When an O atom (bonded to 1 Ga and 2 Zn; 3.51 Å from the defect) at an O vacancy (charge +2; the missing O was bonded to 2 In and 1 Zn; nearest metals Zn at 2.8 Å, In at 2.9 Å, Zn at 3.2 Å, In at 3.3 Å and Ga at 3.6 Å) in low-density a-InGaZnO₄ (ρ = 5.53 g/cm³) is calculated with r²SCAN (remark: such values missed their lab check; a learned potential made the glass), the C_Q (e²qQ/h) of ¹⁷O is 5.41 MHz and the EFG asymmetry parameter η is 0.28.

We ran HSE06 on r2SCAN geometries on an O atom (bonded to 2 In and 1 Ga at 1.80 to 2.18 Å) in a-In-Ga-O (cation ratio In:Ga = 1:1) (defect-free, quenched sample 2) (remark: such values missed their lab check; a learned potential made the glass; the sign means little, as η is near 1) and found that its C_Q (e²qQ/h) of ¹⁷O is 5.97 MHz.

We ran LAK on r2SCAN geometries on an O atom (bonded to 1 In and 3 Zn; 3.32 Å from the defect) at an O vacancy holding one H (charge +1; as H on metal; the missing O was bonded to 2 In, 1 Ga and 1 Zn; nearest metals Ga at 1.7 Å, In at 2.1 Å, In at 2.6 Å, Zn at 2.6 Å and Ga at 3.7 Å) in amorphous In-Ga-Zn-O (In:Ga:Zn = 1:3:2) (remark: such values missed their lab check; a learned potential made the glass) and found that its C_Q (e²qQ/h) of ¹⁷O is -2.59 MHz.

When an O atom (bonded to 4 Zn; 3.39 Å from the defect) at an O vacancy (charge +2; the missing O was bonded to 1 In and 3 Zn; nearest metals Zn at 1.9 Å, In at 2.6 Å, Zn at 2.7 Å, Zn at 2.7 Å and Zn at 3.1 Å) in a-In-Zn-O (cation ratio In:Zn = 1:3) is calculated with HSE06 on r2SCAN geometries (remark: such values missed their lab check; a learned potential made the glass), the C_Q (e²qQ/h) of ¹⁷O is -2.49 MHz.

When an O atom (bonded to 1 In and 2 Ga; 2.79 Å from the defect) at interstitial H (charge -1; as a hydroxyl; nearest metals Zn at 2.5 Å, In at 2.6 Å, Ga at 2.6 Å, Zn at 2.6 Å and Zn at 2.7 Å) in amorphous In-Ga-Zn-O (In:Ga:Zn = 2:1:2) is calculated with HSE06 on r2SCAN geometries (remark: such values missed their lab check; a learned potential made the glass; it may ionize in a larger cell; metals trap two of the electrons, and in HSE06 such forms are almost never as stable as charge +1), the C_Q (e²qQ/h) of ¹⁷O is 5.67 MHz.

When an O atom (bonded to 2 Ga and 1 Zn at 1.85 to 2.08 Å) in amorphous In-Ga-Zn-O (In:Ga:Zn = 1:1:2) (defect-free, quenched sample 6) is calculated with r²SCAN (remark: such values missed their lab check; a learned potential made the glass), the C_Q (e²qQ/h) of ¹⁷O is -4.05 MHz and the EFG asymmetry parameter η is 0.48.

We ran HSE06 on r2SCAN geometries on an O atom (bonded to 3 In; 3.14 Å from the defect) at an O vacancy holding one H (charge -1; as H on metal; the missing O was bonded to 3 In and 1 Zn; nearest metals Ga at 1.6 Å, In at 1.7 Å, In at 2.4 Å, Zn at 3.0 Å and In at 3.6 Å) in amorphous In-Ga-Zn-O (In:Ga:Zn = 2:1:1) (remark: such values missed their lab check; a learned potential made the glass; metals trap two of the electrons, and in HSE06 such forms are almost never as stable as charge +1) and found that its C_Q (e²qQ/h) of ¹⁷O is 4.26 MHz.

We ran HSE06 on r2SCAN geometries on an O atom (bonded to 1 In and 2 Ga; 2.70 Å from the defect) at interstitial H (charge -1; as a hydroxyl; nearest metals Ga at 2.6 Å, Ga at 2.6 Å, Ga at 2.7 Å, Ga at 2.8 Å and Ga at 2.8 Å) in a-In-Ga-O (cation ratio In:Ga = 1:5) (remark: such values missed their lab check; a learned potential made the glass; metals trap two of the electrons, and in HSE06 such forms are almost never as stable as charge +1; includes a lasting rearrangement of the glass) and found that its C_Q (e²qQ/h) of ¹⁷O is 7.18 MHz.

We ran LAK on r2SCAN geometries on an O atom (bonded to 1 In and 2 Ga; 2.62 Å from the defect) at an O vacancy holding one H (charge -1; as H on metal; the missing O was bonded to 4 In; nearest metals Ga at 1.7 Å, In at 1.7 Å, In at 1.8 Å, In at 3.2 Å and Zn at 3.6 Å) in amorphous In-Ga-Zn oxide (In:Ga:Zn = 4:1:1) (remark: such values missed their lab check; a learned potential made the glass; it may ionize in a larger cell; metals trap two of the electrons, and in HSE06 such forms are almost never as stable as charge +1) and found that its C_Q (e²qQ/h) of ¹⁷O is 4.97 MHz.

When an O atom (bonded to 2 In and 2 Zn; 3.51 Å from the defect) at interstitial H (charge -1; as a hydroxyl; nearest metals Zn at 2.4 Å, Zn at 2.6 Å, Ga at 2.7 Å, In at 2.8 Å and In at 2.8 Å) in amorphous In-Ga-Zn-O (In:Ga:Zn = 4:2:3) is calculated with r²SCAN (remark: such values missed their lab check; a learned potential made the glass; metals trap two of the electrons, and in HSE06 such forms are almost never as stable as charge +1), the C_Q (e²qQ/h) of ¹⁷O is 1.55 MHz and the EFG asymmetry parameter η is 0.05.

When an O atom (bonded to 3 In; 2.07 Å from the defect) at interstitial H (charge +1; as a hydroxyl; nearest metals In at 2.6 Å, In at 2.7 Å, Zn at 2.9 Å, In at 2.9 Å and In at 3.1 Å) in amorphous In-Ga-Zn-O (In:Ga:Zn = 3:1:1) is calculated with LAK on r2SCAN geometries (remark: such values missed their lab check; a learned potential made the glass), the C_Q (e²qQ/h) of ¹⁷O is 4.95 MHz.

We ran LAK on r2SCAN geometries on an O atom (bonded to 1 In, 2 Ga and 1 Zn; to 1 In and 2 Ga without the defect; 3.51 Å from the defect) at interstitial H (charge -1; as a hydroxyl; nearest metals Ga at 2.4 Å, Ga at 2.5 Å, In at 2.6 Å, Ga at 2.7 Å and In at 2.9 Å) in amorphous In-Ga-Zn-O (In:Ga:Zn = 1:4:1) (remark: such values missed their lab check; a learned potential made the glass; metals trap two of the electrons, and in HSE06 such forms are almost never as stable as charge +1; includes a lasting rearrangement of the glass) and found that its C_Q (e²qQ/h) of ¹⁷O is 3.18 MHz.

When an O atom (bonded to 3 In and 1 Zn; 3.53 Å from the defect) at interstitial H (charge -1; as a hydroxyl; nearest metals In at 2.5 Å, In at 2.6 Å, In at 2.6 Å, In at 2.7 Å and In at 3.0 Å) in amorphous In-Zn oxide (In:Zn = 5:1) is calculated with LAK on r2SCAN geometries (remark: such values missed their lab check; a learned potential made the glass; it may ionize in a larger cell; metals trap two of the electrons, and in HSE06 such forms are almost never as stable as charge +1; includes a lasting rearrangement of the glass), the C_Q (e²qQ/h) of ¹⁷O is 2.77 MHz.

We ran r2SCAN with semicore states on an O atom (bonded to 1 Ga and 2 Zn at 1.82 to 1.93 Å) in amorphous Ga-Zn oxide (Ga:Zn = 1:2) (defect-free, quenched sample 2) (remark: such values missed their lab check; a learned potential made the glass; the sign means little, as η is near 1) and found that its C_Q (e²qQ/h) of ¹⁷O is 4.44 MHz.